DFT results

compound & space group & system & functional & remark & result \\
\hline
AgAu$_{5}$ & P4/mmm & neutral carbon in an interstitial position, 24-atom simulation cell, Ag-rich chemical potentials & r²SCAN & - & defect formation energy 4.43 eV \\
Ag4TeO4S & P213 & - & HSE06 & - & calculated widest band gap in the vicinity of the Fermi level 1.816 eV; calculated occupied-unoccupied gap 1.816 eV \\
Sn$_{2}$Pb$_{3}$S$_{3}$Te$_{2}$ & Cm & arsenic incorporated on the sulfur sublattice (next to 5 Pb and 1 Sn), 1 in every 9 substituted & r2SCAN+rVV10 & doubtful & ΔE$_{sub}$ 1.35 eV \\
Mo$_{7}$Ti & P4/mmm & niobium incorporated on the molybdenum sublattice (site 2 of 4), 1 in every 28 substituted & r2SCAN+SOC & - & average DOS within approximately ±0.4 eV of the Fermi level 0.540 states/eV per atom \\
Ta3Nb2VC6 & P3m1 & - & r²SCAN & - & average DOS within approximately ±0.4 eV of the Fermi level 0.355 states/eV per atom \\
InAg$_{6}$Sr$_{2}$ & P$\bar{3}$m1 & - & r2SCAN+SOC & - & mean atomic volume 23.2 Å3/atom \\
La6RuIr2Rh & R3 & - & r²SCAN & - & average DOS within approximately ±0.4 eV of the Fermi level 0.535 states/eV per atom \\
TiMnAgS$_{4}$ & Imma & - & PBEsol & - & lattice constant a 7.052 Å; length of lattice vector b 7.198 Å; c 10.07 Å \\
ordered Ga$_{0.375}$Al$_{0.625}$P$_{0.875}$As$_{0.125}$ & R3m & - & r²SCAN & - & lattice constant a 3.885 Å; c 76.14 Å \\
Sn2PtSe6 & P-31m & sheet, 2 layers & r2SCAN+rVV10 & - & electron affinity χ 4.74 eV \\
Sn$_{2}$VS$_{6}$ & R$\bar{3}$ & 2D slab, 1-layer slab & r²SCAN & - & average DOS within approximately ±0.2 eV of the Fermi level 0.348 states/eV per atom \\
PdCs$_{2}$I$_{2}$Cl$_{4}$ (100) surface & I4/mmm & 8.0 Å slab & HISS & - & calculated smallest direct gap 3.195 eV \\
W$_{3}$V$_{4}$ & I4/mmm & neutral vanadium vacancy defect (site 2 of 2), 35 atoms/cell & PBEsol & - & average DOS within approximately ±0.4 eV of the Fermi level 1.025 states/eV per atom \\
ordered Ta$_{1.5}$Nb$_{1.5}$GaN & Cm & - & HSE06 & - & mean atomic volume 14.3 Å3/atom \\
GaCuHf$_{4}$ (101) surface & P4/mcc & 6.1 Å slab & HSE06 & - & vacuum work function 3.69 eV \\
PtLaMgGe$_{2}$ & I$\bar{4}$m2 & neutral lanthanum antisite on the magnesium site, 25 atoms/cell & vdW-DF3-opt2 & - & average DOS within approximately ±0.4 eV of the Fermi level 0.308 states/eV per atom \\
CuRhScSi$_{2}$ (100) surface & I$\bar{4}$m2 & 5.7 Å slab & r²SCAN & - & average DOS within approximately ±0.2 eV of the Fermi level 0.759 states/eV per atom \\
Nb2MoO8 & P1 & Zr substituting for Nb (site 2 of 2), 1 in 6 & RS-DDH & doubtful & net spin magnetization integrated over the cell 0.500 Bohr magnetons; maximum atom-resolved spin moment 0.212 Bohr magnetons \\
In$_{4}$Sb$_{2}$Te$_{9}$ & C2/m & - & mBEEF & doubtful: it includes the strain energy of another functional's geometry & energy of mixing ΔE$_{mix}$ (reference states: Sb$_{2}$Te$_{3}$ and In$_{2}$Te$_{3}$, both in space group P$\bar{3}$m1) -21.91 meV per atom \\
MgBa$_{2}$SO$_{6}$ (110) surface & Fm$\bar{3}$m & 11.0 Å slab & HSE06@PBE & - & ionization energy 6.22 eV \\
NiCo$_{2}$Fe & P3m1 & chromium incorporated on the iron sublattice (next to 9 Fe and 3 Ni), x_Cr = 16.7% & r²SCAN & - & lattice constant a 2.478 Å; c 24.62 Å; mean distance between the dopant and its 12 nearest neighbours 2.516 Å; relative variation of the volume per atom -0.092 % \\
PdNi2Sn4 & R-3m & (0001) surface, 8.9 Å film & PBEsol+DMFT & - & long-time d-shell moment in the paramagnet (maximum over sites) 0.049 Bohr magnetons; largest equal-time local magnetic moment of any d shell 0.977 Bohr magnetons; quasiparticle mass enhancement factor m*/m$_{b}$ 1.111 \\
GeBrAt & P3m1 & neutral astatine vacancy defect, 27-atom simulation cell, with respect to the elemental phases & r2SCAN+rVV10 & - & defect formation energy 2.55 eV \\
InTi$_{2}$N & P6$_{3}$/mmc & gadolinium incorporated on the indium sublattice, 1 in every 8 substituted & r²SCAN & - & ΔE$_{sub}$ 1.03 eV \\
Bi$_{2}$NiAu (10$\bar{1}$0) surface & P$\bar{3}$m1 & 11.3 Å slab & HSEsol+SOC & - & vacuum work function 4.24 eV \\
Sc$_{2}$Si$_{2}$O$_{7}$ & P2$_{1}$/c & - & HSE06 & - & calculated band-gap energy 6.62 eV \\
ordered PbSe$_{0.25}$Te$_{0.75}$ & Pm & neutral selenium antisite on the tellurium site (site 1 of 3), 32 atoms/cell & evGW0@r2SCAN & - & calculated widest band gap in the vicinity of the Fermi level 0.539 eV; calculated occupied-unoccupied gap 0.539 eV \\
ZnLiNaTe$_{2}$ & P3m1 & - & MS-B86bl & - & calculated band-gap energy 1.16 eV \\
PtSnS$_{3}$Se & Cm & 2D slab, layer count 2 & r2SCAN+D3(BJ) & doubtful & ionization energy 6.49 eV \\
HT-PtTiGe (001) surface & - & 15.0 Å slab & PBEsol & - & calculated band-gap energy 0.00 eV \\
VNbTi$_{2}$O$_{8}$ & Imm2 & - & PBEsol & without LO-TO splitting & top zone-centre optical mode 723 cm^-1 \\
CuAg$_{5}$ (010) surface & Cm & 5.6 Å slab & HSE06 & - & calculated band-gap energy 0.00 eV \\